First-principles data

bare W(110) slab, surface W atom (bonded to 10 W, and to Cl of the adsorbate; level with the adsorbate-free surface's top heavy atom; one of 9 alike) beside the adsorbed product of the step MoCl5 → MoCl4* + Cl*, surface coverage 0.88 nm⁻²
functional: r²SCAN on r²SCAN+rVV10 geometries
remark: the product may have lower forms
Bader charge of W (ground state): 0.12 e
Bader charge of W (with the core hole, counting its charge): -0.45 e
range of the initial-state W 4f7/2 shifts over the like atoms (highest less lowest): 0.26 eV